Computed values

When CaMg2Sb2 (P-3m1) is calculated with PET-OMAD-S (machine-learned potential), the compression modulus is 40 GPa. When AgAl3 (P4/nmm) is calculated with r2SCAN meta-GGA, the lattice parameter a is 2.858 Å, the length of lattice vector c is 15.92 Å, the mass per unit volume is 4.821 g/cm³ and the ⟨dNN⟩ is 2.827 Å. When Ca2FeWO6 (Fm-3m) is calculated with r2SCAN meta-GGA, the electronic density of states near the Fermi level (within about 0.2 eV) is 0.160 states/eV per atom, the spin polarization near EF is -100 % and the maximum local spin moment is 3.775 μB. When Zn3Al (C2/m) (+2% biaxial strain in the (010) plane) is calculated with HSE06 hybrid DFT (remark: doubtful: the k-mesh, or the interpolation on it, may be too coarse), the strain energy is 0.429 meV/atom and the average in-plane stress (σxx + σyy)/2 (tensile > 0) is 0.170 GPa.